Computed values

transition-state theory on HSE06-D3(BJ)//r²SCAN+rVV10 run on amorphous SiO2 with an areal OH density of 4.1 groups/nm², reaction O-H* + O-PCl2* → (O)2PCl* + HCl (later ligand exchange; following O-H* + PCl3 → O-PCl2* + HCl; the grafted P is bonded to one O of the surface), 1.45 nm² cell (remark: r2SCAN+rVV10 missed its lab check on barriers; one patch of a glass that a learned potential made) finished: log k (base 10, s⁻¹), 100 °C = -5.6, log k (base 10, s⁻¹), 200 °C = -1.9, log k (base 10, s⁻¹), 300 °C = 0.6, log k (base 10, s⁻¹), 400 °C = 2.3
transition-state theory on HSE06-D3(BJ)//r²SCAN+rVV10 run on (0001) surface of β-Si3N4 covered with NH2 (6.0 nm⁻²) and NH (6.0 nm⁻²), reaction N-H* + Nb(OEt)5 → N-Nb(OEt)4* + EtOH (first ligand exchange), 1.50 nm² cell (remark: r2SCAN+rVV10 missed its lab check on barriers; the products lie above the transition state) finished: log10 of the first-order rate constant in s⁻¹ for barrier crossing from the adsorbed state at 100 °C = 3.0, log10 of the first-order rate constant in s⁻¹ for barrier crossing from the adsorbed state at 200 °C = 5.1, log10 of the first-order rate constant in s⁻¹ for barrier crossing from the adsorbed state at 300 °C = 6.5, log10 of the first-order rate constant in s⁻¹ for barrier crossing from the adsorbed state at 400 °C = 7.4
transition-state theory on HSE06-D3(BJ)//r²SCAN+rVV10 run on hydroxylated α-Al2O3(0001), with 15.3 bridging OH per nm², reaction O-GaEt2* + H2O → O-GaEt(OH)* + C2H6 (co-reactant's ligand exchange; following O-H* + GaEt3 → O-GaEt2* + C2H6; the grafted Ga is bonded to one O and one OH of the surface), 1.37 nm² cell (remark: r2SCAN+rVV10 missed its lab check on barriers) finished: log10 of the first-order rate constant in s⁻¹ for barrier crossing from the adsorbed state at 300 °C = 4.2, log10 of the first-order rate constant in s⁻¹ for barrier crossing from the adsorbed state at 400 °C = 5.6
transition-state theory on r²SCAN+rVV10 run on hydroxylated monoclinic HfO2(-111), with 2.3 terminal OH and 2.3 bridging OH per nm², reaction O-H* + CoCp(CO)2 → O-Co(CO)2* + CpH (first ligand exchange), 1.31 nm² cell (remark: this method missed its lab check on barriers; a spin crossing wasn't calculated; its electronic state is in doubt; the barrier may be largely the molecule's release from another site; the products lie above the transition state) finished: log₁₀ of the first-order rate constant for reaction from the adsorbed state, in s⁻¹, at 100 °C = -5.0, log₁₀ of the first-order rate constant for reaction from the adsorbed state, in s⁻¹, at 200 °C = -1.1, log₁₀ of the first-order rate constant for reaction from the adsorbed state, in s⁻¹, at 300 °C = 1.5, log₁₀ of the first-order rate constant for reaction from the adsorbed state, in s⁻¹, at 400 °C = 3.3
transition-state theory on r²SCAN+rVV10 run on (2×1)-reconstructed Si(100) carrying one F on every dimer atom, etch step (*Si)2(*SiF)SiF + HF(g) → (*Si)2SiF2 + *SiHF (HF breaking the Si-Si dimer bond), 1.18 nm² cell (remark: this method missed its lab check on barriers) finished: log10 of the first-order rate constant in s⁻¹ for reaction of the adsorbed reactant at 25 °C = -12.5, log10 of the first-order rate constant in s⁻¹ for reaction of the adsorbed reactant at 250 °C = -1.8, log10 of the first-order rate constant in s⁻¹ for reaction of the adsorbed reactant at 600 °C = 3.9
transition-state theory on r²SCAN+rVV10 run on clean Si0.75Ge0.25(001)-2×1, strained to the lattice of Si (−1.0%), reaction Pb (adatom) + Si (top layer) → Pb (top layer) + Si (adatom) (an adatom's exchange into the top layer), 2.36 nm² cell (remark: not checked against measurements; a structure isn't fully relaxed; one random arrangement of the alloy) finished: log k (base 10, s⁻¹), 400 °C = 2.8, log k (base 10, s⁻¹), 600 °C = 5.1, log k (base 10, s⁻¹), 800 °C = 6.6, log k (base 10, s⁻¹), 1000 °C = 7.6
transition-state theory on r²SCAN+rVV10 run on otherwise clean Ge(001)-2×1 with an in-plane strain of +1.5%, reaction PH2* → PH* + H* (decomposition of an adsorbed fragment; the group's H moves to a surface Ge atom that is two bonds from its site, and its P atom bonds to a surface Ge atom that is two bonds from its site) at the two atoms of one dimer (Ge-PH2 and Ge-H), 2.64 nm² cell (remark: this method missed its lab check on barriers; a state with two lone dangling bonds may have a lower, spin-polarized form; a structure isn't fully relaxed; its electronic state is in doubt; the path was followed in a higher electronic state) finished: log k (base 10, s⁻¹), 300 °C = 0.7, log k (base 10, s⁻¹), 400 °C = 2.5, log k (base 10, s⁻¹), 500 °C = 3.8
transition-state theory on r²SCAN+rVV10 run on otherwise clean GaN(10-10), reaction CH3* + H* → CH4(g) (recombinative desorption) at two bonded surface atoms (In-CH3 and N-H), 1.32 nm² cell (remark: this method missed its lab check on barriers) finished: log k (base 10, s⁻¹), 700 °C = -0.1, log k (base 10, s⁻¹), 900 °C = 2.1, log k (base 10, s⁻¹), 1100 °C = 3.7
transition-state theory on r²SCAN+rVV10 run on otherwise H-saturated 3C-SiC(001)-2×1 slab, reaction C2H5* → H* + C2H4(g) (β-hydride elimination; the group's β H atom goes to the Si atom that bore the alkyl) at the two atoms of one dimer (Si-C2H5 and Si-H), 1.52 nm² cell (remark: not checked against measurements; a lower path may exist; other bonds change too) finished: log k (base 10, s⁻¹), 1100 °C = 0.2, log k (base 10, s⁻¹), 1350 °C = 2.2, log k (base 10, s⁻¹), 1600 °C = 3.7
transition-state theory on RPBE//r²SCAN+rVV10 run on amorphous Si2N2O with 1.7 NH2, 3.4 OH and 3.4 NH per nm², reaction NH2* + H2O → OH* + NH3 (surface group's replacement), 1.18 nm² cell (remark: not checked against measurements; its edge-sharing tetrahedra may be unusually reactive; one patch of a glass that a learned potential made) finished: log10 of the first-order rate constant in s⁻¹ for barrier crossing from the adsorbed state at 300 °C = 2.5
transition-state theory on HSE06-D3(BJ)//r²SCAN+rVV10 run on otherwise hydrogen-covered germanium (001)-(2×1) surface, reaction CH3* + H* → CH4(g) (recombinative desorption) at neighbouring atoms of two dimers in one row (Ge-CH3 and Sn-H), 2.56 nm² cell (remark: r2SCAN+rVV10 missed its lab check on barriers) finished: log k (base 10, s⁻¹), 300 °C = -7.1, log k (base 10, s⁻¹), 400 °C = -4.1, log k (base 10, s⁻¹), 500 °C = -1.9
transition-state theory on rev-vdW-DF2//r²SCAN+rVV10 run on bare Au(111), reaction CoCp(CO)2 → Co(C5H5)(CO)* + CO* (dissociative adsorption), 1.16 nm² cell (remark: r2SCAN+rVV10 missed its lab check on barriers) finished: log₁₀ of the first-order rate constant for reaction from the adsorbed state, in s⁻¹, at 300 °C = 6.6, log₁₀ of the first-order rate constant for reaction from the adsorbed state, in s⁻¹, at 400 °C = 7.7